Simulation summary

Within r2SCAN, tetragonal SiGe$_{7}$ (space group P$\bar{4}$m2, No. 115) (uniaxial [110] strain of -3%, laterally clamped) (remark: without LO-TO splitting) is found to have a highest Γ-point phonon frequency of 412 cm-1.

YNi2 (space group Fd-3m) was studied in r2SCAN, where its calculated E$_{g}$ equals 0.00 eV.

orthorhombic NbTiSi$_{2}$ (space group Pmn2$_{1}$, No. 31) was studied in LDA (remark: doubtful: it includes the strain energy of another functional's geometry), where its formation energy per atom equals -0.74 eV atom⁻¹.

Within DD-RSH-CAM, triclinic CuAgAl$_{2}$C$_{2}$O$_{2}$Cl$_{8}$ (space group P1, No. 1) is found to have a calculated E$_{g}$ of 8.36 eV.

Within HSE06, monoclinic WInO$_{4}$ (space group P2$_{1}$/c, No. 14) (uniaxially strained by -1.2% along [100]) is found to have an atomic volume of 11.9 A^3/atom.

Within HSE06, rhombohedral KYSTe (space group R3m, No. 160) is found to have an atomic volume of 30.4 A^3/atom.

tetragonal Ru$_{3}$Mo$_{3}$N$_{4}$ (space group P4mm, No. 99) was studied in HSE06, where its calculated E$_{g}$ equals 0.00 eV.

Within PBEsol, orthorhombic magnesium germanium phosphide (space group Pna2$_{1}$, No. 33) (remark: without LO-TO splitting) is found to have a highest Γ-point phonon frequency of 384 cm-1.